{"compound": "β-Ag2Te", "space_group": "P21/c", "system": "(010) surface, film 4.4 angstroms in thickness", "method": "DFT-r2SCAN", "ionization potential (IP) [eV]": 4.36}
{"compound": "Nb1 Se2 Te2 W1", "space_group": "P-6m2", "system": "Ta_W, x_Ta = 25%", "method": "rev-vdW-DF2", "unit cell dimension a [angstrom]": 3.501, "cell length c [angstrom]": 13.40, "⟨dNN⟩ (dopant site, 6-fold coordination) [angstrom]": 2.791, "per-atom volume change ΔV/V0 [%]": 1.014}
{"compound": "In1 Te1", "space_group": "R3m", "system": "isolated sheet, 2-layer slab", "method": "PBE+D3(BJ)", "mean nearest-neighbour (NN) spacing [angstrom]": 2.815, "vertical distance between the top and bottom atoms [angstrom]": 14.29, "mean interlayer distance [angstrom]": 8.703}
{"compound": "Cd1 S1", "space_group": "I-4m2", "system": "neutral S_i, biaxially strained by -0.5% in the (001) plane, cell of 32 atoms", "method": "PBE+D3(BJ)", "calculated largest gap near EF [eV]": 0.643, "calculated electronic gap between occupied and empty levels [eV]": 0.643, "experiment": "undoped Cd1 S1 (phase not stated): band gap 2.4 eV (bulk macrocrystals)"}
{"compound": "Sn2Ge3S2Te3", "space_group": "Cm", "method": "PET-MAD-S 1.6 (machine-learned potential)", "remark": "without LO-TO splitting", "ω_max(Γ) [cm^-1]": 254}
{"compound": "Ir1 Ta1 Te4", "space_group": "Pmn21", "method": "DFT-HSE06", "remark": "doubtful: the step to a band edge, which was taken from another method's bands, may not hold here", "calculated VBM–CBM gap [eV]": 0.00}
{"compound": "InAs", "system": "(110) film, about 11 Å thick, with Sb for the outermost As", "method": "DFT-PBEsol", "ionization potential (IP) [eV]": 4.48}
{"compound": "R-phase BiFeO3", "method": "DFT-PBE", "calculated largest gap near EF [eV]": 1.054, "calculated electronic gap between occupied and empty levels [eV]": 1.054}
{"compound": "B8 Sc3 Y1", "space_group": "P6/mmm", "system": "C_B (site 1 of 2), substituted fraction x = 1/16", "method": "AM05", "remark": "doubtful: it includes the strain energy of another functional's geometry", "energy of substitution [eV]": 0.42}
{"compound": "Nb1 O8 Ta1 V2", "space_group": "Pmm2", "method": "DFT-r2SCAN", "remark": "doubtful: it includes the strain energy of another functional's geometry", "ΔH_mix relative to VNbO4 (Pmma) and VTaO4 (Pmma) [meV/atom]": -2.180}
{"compound": "As2 B1 Ga2 Sb1", "space_group": "P3m1", "system": "(11-20) surface, film 3.9 angstroms in thickness", "method": "DFT-PBEsol", "electron affinity χ [eV]": 3.91}
{"compound": "C1 Mo1 Si1 W1", "space_group": "P3m1", "system": "neutral Va_W, 36-atom simulation cell, with respect to the elemental phases", "method": "DFT-PBEsol", "energy of formation [eV]": 3.22}
{"compound": "Ge1 Hf1 O8 Si1 Zr1", "space_group": "I-4", "method": "PBE0@PBE", "calculated VBM–CBM gap [eV]": 6.88}
{"compound": "Ge1 Si1 Ti2", "space_group": "P-6m2", "method": "DFT-PBE", "remark": "doubtful: it includes the strain energy of another functional's geometry", "ΔHf [eV/atom]": -0.38}
{"compound": "MgZnCd2O4", "space_group": "Cmc21", "method": "DFT-PBEsol", "reciprocal of the direction-averaged inverse hole effective mass [mₑ]": 0.442, "ΔH_mix relative to MgZn3O4 (Cmc21) and MgCd3O4 (Cmc21) [meV/atom]": 4.705}
{"compound": "SnGe2C3", "space_group": "Imm2", "system": "(010) surface, 10.0 Å film, hydrogen-capped", "method": "DFT-r2SCAN", "E_surf with the bulk solid and H2 molecules as reference states [J/m²]": -0.265}
{"compound": "zinc-blende HgSe", "system": "(110) surface, film 8.7 angstroms in thickness", "method": "DFT-HSE06", "electron affinity χ [eV]": 4.54}
{"compound": "Se3 Te1 W2", "space_group": "P3m1", "system": "P_Te, substituted fraction x = 1/4", "method": "DFT-PBE", "remark": "doubtful: the moment doesn't fit the electron count, so bands are partly filled on this k-mesh", "net magnetic moment of the simulation cell (spin only) [μ_B]": 0.671, "maximum site-projected spin moment [μ_B]": 0.142}
{"compound": "Mg2 N4 Si1 Sn1", "space_group": "Pc", "system": "neutral Va_N (site 1 of 4), 32-atom simulation cell, with respect to the elemental phases", "method": "PET-OMat-S (machine-learned potential)", "energy of formation [eV]": 3.93}
{"compound": "RbKAl2F8", "space_group": "Cmmm", "method": "DFT-PBEsol", "remark": "doubtful", "reciprocal of the direction-averaged inverse hole effective mass [mₑ]": 3.264}
{"compound": "Co1 Nb1 Ni1 Si2", "space_group": "I-4m2", "method": "DFT-PBEsol", "unit cell dimension a [angstrom]": 3.558, "cell length c [angstrom]": 9.921, "density [g/cm^3]": 7.054, "mean nearest-neighbour (NN) spacing [angstrom]": 2.330, "mean separation ⟨d⟩ between nickel and its 4 closest neighbors [angstrom]": 2.221}
{"compound": "O3 Sn2 Zn1", "system": "neutral Va_O (next to 1 Sn and 3 Zn) in a sheet, 36-atom simulation cell, with respect to the elemental phases", "method": "DFT-PBE", "energy of formation [eV]": 3.24}
{"compound": "As1 Co1 Pd1", "space_group": "Pnma", "method": "DFT-PBE", "cell volume per atom [Å³ per atom]": 13.9}
{"compound": "Sn2SO", "system": "sheet", "method": "DFT-HSE06", "remark": "doubtful", "electron affinity χ [eV]": 3.34}
{"compound": "Hf1 O4 Zr1", "space_group": "I-4m2", "system": "neutral Hf_Zr, 30-site supercell", "method": "DFT-r2SCAN", "avg. 1NN radial relaxation around the defect (+ outward, − inward) [angstrom]": -0.013, "max. displacement of host atoms [angstrom]": 0.020}
{"compound": "Hf2 Se3 Te1", "space_group": "P3m1", "system": "S_Se (site 3 of 3), substituted fraction x = 1/12", "method": "PBE+D3(BJ)", "density of electronic states g(E) within roughly 0.4 eV on either side of the Fermi level [states/eV per atom]": 0.174}
{"compound": "Al1 Mo1", "space_group": "P2/m", "method": "DFT (LDA)", "density of electronic states g(E) within roughly 0.4 eV on either side of the Fermi level [states/eV per atom]": 0.648}
{"compound": "antifluorite Rb2S", "system": "(111) surface, film 9.0 angstroms in thickness", "method": "DFT-r2SCAN", "electron affinity χ [eV]": 0.80}
{"compound": "C1 Ge4 Si14 Sn1", "space_group": "P1", "method": "r2SCAN+SOC", "electron band mass [mₑ]": 0.28}
{"compound": "monoclinic LaTaO4", "system": "neutral Cu_i, 24-atom simulation cell, with respect to the elemental phases", "method": "MACE-MPA-0+D3(BJ) (machine-learned potential)", "energy of formation [eV]": 3.13}
{"compound": "Ga7 Te10", "space_group": "R32", "system": "Sn_Ga (site 1 of 3), substituted fraction x = 1/14", "method": "DFT-PBE", "cell length c [angstrom]": 18.56, "⟨dNN⟩ (dopant site, 4-fold coordination) [angstrom]": 2.889}
{"compound": "Mg2 Zn1", "space_group": "C2/c", "system": "(001) surface, film 7.5 angstroms in thickness", "method": "DFT-PBE", "work function Φ [eV]": 3.86}